MnFe3Ge8 (No. 21), -2% strain applied along the [010] axis / DFT-LDA / magnetic moment: 0.31 μ_B/atom
Fe4N (tetrairon nitride) (No. 221), same cell size and shape as V4N / revTPSS / magnetic moment: 2.12 μ_B/atom [measured: unstrained Fe4N (Pm-3m): saturation moment per atom = 1.8 μB (approximate, magnetometer)]
CeC3O6H3 (No. 160) / r²SCAN / magnetic moment: 0.08 μ_B/atom
Ti3VO8 (Immm) / r²SCAN / magnetic moment: 0.08 μ_B/atom
MnRuCo2Pt2Ni2 (No. 123) / AM05 / magnetic moment: 1.09 μ_B/atom
YHfFe2Co2 (No. 44) / GGA-PBEsol / magnetic moment: 0.83 μ_B/atom
Fe4CoPtNi2 (P4/mmm) / WC / magnetic moment: 1.65 μ_B/atom
Ba2RuTaO6 (No. 123), (001) biaxial strain, ε∥ = +3%, ε⊥ = 0 / GGA-PBE / magnetic moment: 0.13 μ_B/atom
Bi2FeAlO6 (P4/mmm), at 6 GPa / optB88-vdW / magnetic moment: 0.15 μ_B/atom
rock-salt gadolinium nitride, biaxially strained by -4.5% in the (001) plane / GGA-PBEsol / magnetic moment: 3.49 μ_B/atom [measured: unstrained GdN (Fm-3m): saturation moment per atom = 3.5 μB]
MnFe2Ni3 (P4/mmm), -0.5% biaxial strain in the (001) plane / GGA-PBE / magnetic moment: 1.45 μ_B/atom
MnFe2Ni9 (No. 65) / GGA-PBE / magnetic moment: 1.21 μ_B/atom